## Rb2Ag2CaBr6 in C2/m
r2SCAN+rVV10 results
electron density of states mass: 0.40 m_e
effective density of conduction states at 300 K: 6.3e+18 per cm³
distance to the next conduction band: 1.49 eV
hole mass: 1.3 m_e
hole density of states mass: 1.8 m_e
effective density of valence states at 300 K: 6e+19 per cm³

## CsZnI<sub>3</sub> in Cmc2<sub>1</sub>
r2SCAN+rVV10 results
electron density of states mass: 0.49 m_e
effective density of conduction states at 300 K: 8.6e+18 per cm³
distance to the next conduction band: 0.00 eV
hole mass: 1.7 m_e
hole density of states mass: 2.0 m_e
effective density of valence states at 300 K: 7e+19 per cm³

## Ra<sub>2</sub>RhNbO<sub>6</sub> in Fm-3m
DFT (r2SCAN) results
electron density of states mass: 4.0 m_e
effective density of conduction states at 300 K: 2e+20 per cm³
distance to the next conduction band: 0.00 eV
hole mass: 2.7 m_e
hole density of states mass: 13 m_e
effective density of valence states at 300 K: 1.2e+21 per cm³

## β-CuAlCl<sub>4</sub>
r2SCAN+rVV10 results
electron density of states mass: 0.41 m_e
effective density of conduction states at 300 K: 6.6e+18 per cm³
distance to the next conduction band: 0.92 eV
hole mass: 22 m_e
hole density of states mass: 14 m_e
effective density of valence states at 300 K: 1.3e+21 per cm³

## Ba<sub>3</sub>InAs<sub>3</sub> in Pnma
r2SCAN+rVV10 results
electron density of states mass: 0.68 m_e
effective density of conduction states at 300 K: 1.4e+19 per cm³
distance to the next conduction band: 0.02 eV
hole mass: 0.81 m_e
hole density of states mass: 1.1 m_e
effective density of valence states at 300 K: 2.8e+19 per cm³

## K(H3PO4)(H2PO4) in P21/c
DFT (r2SCAN) results
electron density of states mass: 0.54 m_e
effective density of conduction states at 300 K: 9.9e+18 per cm³
distance to the next conduction band: 1.20 eV
hole mass: 12 m_e
hole density of states mass: 12 m_e
effective density of valence states at 300 K: 1.1e+21 per cm³

## GaIF in P-1
r2SCAN+rVV10 results
electron density of states mass: 0.61 m_e
effective density of conduction states at 300 K: 1.2e+19 per cm³
distance to the next conduction band: 1.61 eV
hole mass: 1.6 m_e
hole density of states mass: 2.4 m_e
effective density of valence states at 300 K: 9.6e+19 per cm³

## K4ZrTe4 in P42/nmc
r2SCAN+rVV10 results
electron density of states mass: 3.7 m_e
effective density of conduction states at 300 K: 1.8e+20 per cm³
distance to the next conduction band: 0.00 eV
hole mass: 2.4 m_e
hole density of states mass: 2.2 m_e
effective density of valence states at 300 K: 8e+19 per cm³

## CsRbNa<sub>2</sub>I<sub>4</sub> in P2/m
r2SCAN+rVV10 results
electron density of states mass: 0.33 m_e
effective density of conduction states at 300 K: 4.7e+18 per cm³
distance to the next conduction band: 0.59 eV
hole mass: 2.7 m_e
hole density of states mass: 3.4 m_e
effective density of valence states at 300 K: 1.6e+20 per cm³

## Ba<sub>2</sub>PrInSe<sub>5</sub> in Cmc2<sub>1</sub>
r2SCAN+rVV10 results
electron density of states mass: 0.27 m_e
effective density of conduction states at 300 K: 3.5e+18 per cm³
distance to the next conduction band: 0.49 eV
hole mass: 0.89 m_e
hole density of states mass: 1.2 m_e
effective density of valence states at 300 K: 3.2e+19 per cm³

## SrHoIO<sub>6</sub> in P-31c
DFT (r2SCAN) results
electron density of states mass: 0.69 m_e
effective density of conduction states at 300 K: 1.4e+19 per cm³
distance to the next conduction band: 0.36 eV
hole mass: 5.7 m_e
hole density of states mass: 8.7 m_e
effective density of valence states at 300 K: 6.5e+20 per cm³

## Mn<sub>2</sub>Ru(CN)<sub>6</sub> in P-31m
DFT (r2SCAN) results
electron density of states mass: 2.5 m_e
effective density of conduction states at 300 K: 1e+20 per cm³
distance to the next conduction band of its spin: 0.17 eV
hole mass: 2.2 m_e
hole density of states mass: 5.8 m_e
effective density of valence states at 300 K: 3.5e+20 per cm³